Computed values

## MgNiO2 (R-3m), T/K = 300
r2SCAN+U results
frequency at 50% cumulative lattice thermal conductivity: 119 1/cm
frequency at 90% cumulative lattice thermal conductivity: 341 1/cm

## CdI2-type MnI2, T/K = 300
r2SCAN+U+rVV10 results
frequency at 50% cumulative lattice thermal conductivity: 39 1/cm
frequency at 90% cumulative lattice thermal conductivity: 79 1/cm

## LaTaN3 (Cm), at 300 K
r²SCAN results
frequency at 50% cumulative lattice thermal conductivity: 61 1/cm
frequency at 90% cumulative lattice thermal conductivity: 204 1/cm

## Ba2MnS3 (Pnma), T/K = 600
r2SCAN+rVV10 results
frequency at 50% cumulative lattice thermal conductivity: 38 1/cm
frequency at 90% cumulative lattice thermal conductivity: 99 1/cm

## InSiS3 (C2/m), T/K = 300
r2SCAN+rVV10 results
frequency at 50% cumulative lattice thermal conductivity: 66 1/cm
frequency at 90% cumulative lattice thermal conductivity: 242 1/cm

## FeAl3Si2 (Pbcn), at 300 K
r²SCAN results
frequency at 50% cumulative lattice thermal conductivity: 83 1/cm
frequency at 90% cumulative lattice thermal conductivity: 217 1/cm

## Ag2Cr2GeS6 (C2/m), T/K = 300
r²SCAN results
frequency at 50% cumulative lattice thermal conductivity: 88 1/cm
frequency at 90% cumulative lattice thermal conductivity: 171 1/cm

## Na2Ba2UO2S4 (P-1), T/K = 300
r²SCAN results
frequency at 50% cumulative lattice thermal conductivity: 37 1/cm
frequency at 90% cumulative lattice thermal conductivity: 287 1/cm

## Heusler Co2FeSi, T/K = 600
r²SCAN results
frequency at 50% cumulative lattice thermal conductivity: 157 1/cm
frequency at 90% cumulative lattice thermal conductivity: 255 1/cm

## Ni3(AsO4)2 (Cmce), at 600 K
r2SCAN+U results
frequency at 50% cumulative lattice thermal conductivity: 77 1/cm
frequency at 90% cumulative lattice thermal conductivity: 166 1/cm

## Ca2Sn3O8 (P63mc), T/K = 600
r²SCAN results
frequency at 50% cumulative lattice thermal conductivity: 62 1/cm
frequency at 90% cumulative lattice thermal conductivity: 189 1/cm

## Mg3ZnO4 (P-43m), T/K = 600
r²SCAN results
frequency at 50% cumulative lattice thermal conductivity: 107 1/cm
frequency at 90% cumulative lattice thermal conductivity: 281 1/cm